Simulation summary

Crystal & System & Functional & Remark & Result \\
\hline
the reaction Ti(CH3CH(CH3)O)4* → Ti(CH3CH(CH3)O)3(CH3C(CH3)O)* + H* on Si-terminated C49-TiSi2(021) (axes a < c < b) & - & harmonic transition-state theory on RPBE//rev-vdW-DF2 & the reactant is unbound in this method, so this means little & 200 °C forward rate constant, log10(k/s⁻¹) -1.8; 300 °C forward rate constant, log10(k/s⁻¹) 0.8; 400 °C forward rate constant, log10(k/s⁻¹) 2.6 \\
a-InGaZnO (In:Ga:Zn = 5:1:3) & Ga atom (bonded to 4 O; 2.67 Å from the defect) at an O vacancy (charge +2; the missing O was bonded to 1 Ga and 2 Zn; nearest metals Zn at 2.4 Å, Zn at 2.5 Å, Ga at 2.7 Å, In at 2.9 Å and Ga at 3.4 Å) & LAK on r2SCAN geometries & such values missed their lab check; a learned potential made the glass & ⁷¹Ga quadrupolar coupling constant C_Q 13.6 MHz \\